Calculated properties

* cubic Ta (Im-3m), under (112)[11-1] shear, all other stress components relaxed: DFT-r2SCAN length of the most stretched Ta–Ta bond at 10.5% shear strain 3.404 Å, length of the most stretched Ta–Ta bond at 11.4% shear strain 3.415 Å, length of the most stretched Ta–Ta bond at 12.2% shear strain 3.425 Å, length of the most stretched Ta–Ta bond at 14% shear strain 3.444 Å, length of the most stretched Ta–Ta bond at 17.5% shear strain 3.479 Å, length of the most stretched Ta–Ta bond at 21% shear strain 3.510 Å